Simulation summary

[LDA] TiZnBi [I4/mmm]: volume per atom = 19.4 Å³ per atom
[vdW-DF2] Cu2TeBr6 [R-3]: volume per atom = 31.8 Å³ per atom